DFT results

Compound  Symmetry  Functional  Density [g/cm³]  Energy above competing phases [meV/atom]  Cohesive energy [eV/atom]  States at Fermi level [per eV per atom]
Sr$_7$Pb$_2$Be$_6$Ti$_8$O$_{31}$  P2, No. 3  r2SCAN meta-GGA  5.39  38  6.23  0.00